Calculated properties

According to r2SCAN, Ni9Sb2As (P4/mmm) has a Ni-3d N(E$_{F}$) per eV per Ni atom of 0.98, a Sb-5s N(E$_{F}$) per eV per Sb atom of 0.035, a Sb-5p N(E$_{F}$) per eV per Sb atom of 0.54, an As-4s N(E$_{F}$) per eV per As atom of 0.051 and an As-4p N(E$_{F}$) per eV per As atom of 0.57.

According to r2SCAN, orthorhombic Ra$_{3}$Al$_{2}$Ge$_{2}$ (No. 71) has a Ra-6d N(E$_{F}$) per eV per Ra atom of 0.53, an Al-3p N(E$_{F}$) per eV per Al atom of 0.29, a Ge-4s N(E$_{F}$) per eV per Ge atom of 0.008 and a Ge-4p N(E$_{F}$) per eV per Ge atom of 0.16.

According to r²SCAN+rVV10, rhombohedral Ca$_{2}$NiSi (No. 160) has a Ca-3d N(E$_{F}$) per eV per Ca atom of 0.38, a Ni-3d N(E$_{F}$) per eV per Ni atom of 0.53 and a Si-3p N(E$_{F}$) per eV per Si atom of 0.68.

According to r2SCAN, orthorhombic W$_{2}$RuB$_{2}$ (No. 71) has a W-5d N(E$_{F}$) per eV per W atom of 0.47, a Ru-4d N(E$_{F}$) per eV per Ru atom of 0.64 and a B-2p N(E$_{F}$) per eV per B atom of 0.075.

At the r2SCAN level, orthorhombic NbRuPtCu (No. 47) shows a Nb-4d N(E$_{F}$) per eV per Nb atom of 0.42, a Ru-4d N(E$_{F}$) per eV per Ru atom of 0.16, a Pt-5d N(E$_{F}$) per eV per Pt atom of 0.10 and a Cu-3d N(E$_{F}$) per eV per Cu atom of 0.061.

At the r2SCAN level, tetragonal Ca$_{5}$Ga (No. 123) shows a Ca-3d N(E$_{F}$) per eV per Ca atom of 0.63, a Ga-4s N(E$_{F}$) per eV per Ga atom of 0.057 and a Ga-4p N(E$_{F}$) per eV per Ga atom of 0.60.

According to r²SCAN+rVV10, MnIn4SnSe8 (R3m) has a Mn-3d N(E$_{F}$) per eV per Mn atom of 0.090, an In-5s N(E$_{F}$) per eV per In atom of 0.038, an In-5p N(E$_{F}$) per eV per In atom of 0.016, a Sn-5s N(E$_{F}$) per eV per Sn atom of 0.13, a Sn-5p N(E$_{F}$) per eV per Sn atom of 0.073 and a Se-4p N(E$_{F}$) per eV per Se atom of 0.063.

According to r2SCAN, monoclinic La$_{3}$AgGa$_{3}$ (No. 12) has a La-5d N(E$_{F}$) per eV per La atom of 0.60, a La-4f N(E$_{F}$) per eV per La atom of 0.071, an Ag-4d N(E$_{F}$) per eV per Ag atom of 0.052, a Ga-4s N(E$_{F}$) per eV per Ga atom of 0.013 and a Ga-4p N(E$_{F}$) per eV per Ga atom of 0.44.

According to r2SCAN, monoclinic Sr$_{3}$Ga$_{2}$Si$_{4}$ (No. 12) has a Sr-4d N(E$_{F}$) per eV per Sr atom of 0.078, a Ga-4s N(E$_{F}$) per eV per Ga atom of 0.017, a Ga-4p N(E$_{F}$) per eV per Ga atom of 0.028 and a Si-3p N(E$_{F}$) per eV per Si atom of 0.13.

According to r2SCAN, Hf5Zr3 (Pmm2) has a Hf-5d N(E$_{F}$) per eV per Hf atom of 0.55 and a Zr-4d N(E$_{F}$) per eV per Zr atom of 0.69.

At the r²SCAN+rVV10 level, tetragonal Ba$_{2}$IrN (No. 122) shows a Ba-5d N(E$_{F}$) per eV per Ba atom of 0.64, an Ir-5d N(E$_{F}$) per eV per Ir atom of 0.36 and a N-2p N(E$_{F}$) per eV per N atom of 0.17.

At the r²SCAN+rVV10 level, rhombohedral Y$_{8}$PdTe$_{4}$Se$_{3}$ (No. 166) shows an Y-4d N(E$_{F}$) per eV per Y atom of 0.65, a Pd-4d N(E$_{F}$) per eV per Pd atom of 0.049, a Te-5s N(E$_{F}$) per eV per Te atom of 0.004, a Te-5p N(E$_{F}$) per eV per Te atom of 0.081 and a Se-4p N(E$_{F}$) per eV per Se atom of 0.043.

According to r2SCAN, SrMgZn2Ga (I4mm) has a Sr-4d N(E$_{F}$) per eV per Sr atom of 0.76, a Zn-3d N(E$_{F}$) per eV per Zn atom of 0.009, a Ga-4s N(E$_{F}$) per eV per Ga atom of 0.040 and a Ga-4p N(E$_{F}$) per eV per Ga atom of 0.56.

According to r2SCAN, tetragonal BaPd$_{4}$In$_{2}$ (No. 140) has a Ba-5d N(E$_{F}$) per eV per Ba atom of 0.47, a Pd-4d N(E$_{F}$) per eV per Pd atom of 0.27, an In-5s N(E$_{F}$) per eV per In atom of 0.13 and an In-5p N(E$_{F}$) per eV per In atom of 0.61.

At the r2SCAN level, hexagonal Zr$_{3}$C$_{2}$P (No. 194) shows a Zr-4d N(E$_{F}$) per eV per Zr atom of 0.36, a C-2p N(E$_{F}$) per eV per C atom of 0.090 and a P-3p N(E$_{F}$) per eV per P atom of 0.17.

At the r2SCAN level, orthorhombic Sr$_{2}$Mg$_{3}$In$_{4}$ (No. 64) shows a Sr-4d N(E$_{F}$) per eV per Sr atom of 0.69, an In-5s N(E$_{F}$) per eV per In atom of 0.088 and an In-5p N(E$_{F}$) per eV per In atom of 0.57.

At the r2SCAN level, Y3MoB7 (Cmcm) shows an Y-4d N(E$_{F}$) per eV per Y atom of 0.24, a Mo-4d N(E$_{F}$) per eV per Mo atom of 0.51 and a B-2p N(E$_{F}$) per eV per B atom of 0.071.

According to r2SCAN, HoCo₃Cu₂ (P6/mmm) has a Ho-5d N(E$_{F}$) per eV per Ho atom of 0.35, a Co-3d N(E$_{F}$) per eV per Co atom of 0.46 and a Cu-3d N(E$_{F}$) per eV per Cu atom of 0.071.

At the r2SCAN level, orthorhombic Rh$_{3}$Pt$_{3}$Zn$_{2}$ (No. 47) shows a Rh-4d N(E$_{F}$) per eV per Rh atom of 1.02, a Pt-5d N(E$_{F}$) per eV per Pt atom of 0.49 and a Zn-3d N(E$_{F}$) per eV per Zn atom of 0.018.

At the r2SCAN level, orthorhombic Ba$_{2}$Zn$_{5}$Ge$_{3}$ (No. 72) shows a Ba-5d N(E$_{F}$) per eV per Ba atom of 0.36, a Zn-3d N(E$_{F}$) per eV per Zn atom of 0.009, a Ge-4s N(E$_{F}$) per eV per Ge atom of 0.031 and a Ge-4p N(E$_{F}$) per eV per Ge atom of 0.38.

At the r2SCAN level, orthorhombic ZnIn$_{3}$ (No. 62) shows a Zn-3d N(E$_{F}$) per eV per Zn atom of 0.009, an In-5s N(E$_{F}$) per eV per In atom of 0.12 and an In-5p N(E$_{F}$) per eV per In atom of 0.37.

According to r2SCAN, NdZn5 (P6/mmm) has a Nd-5d N(E$_{F}$) per eV per Nd atom of 0.86 and a Zn-3d N(E$_{F}$) per eV per Zn atom of 0.007.

According to r2SCAN, Ni2MnGe (P4/mmm) has a Ni-3d N(E$_{F}$) per eV per Ni atom of 0.43, a Mn-3d N(E$_{F}$) per eV per Mn atom of 0.35, a Ge-4s N(E$_{F}$) per eV per Ge atom of 0.052 and a Ge-4p N(E$_{F}$) per eV per Ge atom of 0.32.

At the r2SCAN level, orthorhombic Ni$_{2}$IrPd (No. 47) shows a Ni-3d N(E$_{F}$) per eV per Ni atom of 0.86, an Ir-5d N(E$_{F}$) per eV per Ir atom of 1.07 and a Pd-4d N(E$_{F}$) per eV per Pd atom of 0.59.